Calculated properties

| Formula | Functional | Remark | Surface exchange barrier [eV] |
|---|---|---|---|
| single W adatom on the Cu_0.75Co_0.25 top layer of Cu(100) | DFT (PBEsol) | not checked against measurements; a lower route may have been missed; a lower site may have been missed; the adatom is metastable, as it's lower once it enters or rearranges the surface; probably depends on the cell's size; functionals disagree on its spin; the added element's arrangement is assumed | 0.506 |
| single Cu adatom on the Ta_0.75Sb_0.25 top layer of Ta(110) | r2SCAN+rVV10 | not checked against measurements; the adatom is metastable, as it's lower once it enters or rearranges the surface; probably depends on the cell's size; the added element's arrangement is assumed | 0.721 |